Formula	System	Theory	Remark	Energy of the transition state relative to the gas-phase reactant [eV]
the reaction HCOOH* → CHOH* + O* on Ru(0001) precovered with 1.9 (MeCp) per nm²	1.59 nm² cell	optB88-vdW//rev-vdW-DF2	the same calculation in rev-vdW-DF2 missed its lab check on clean surfaces' barriers; any barrier to entering the layer is left out	-0.11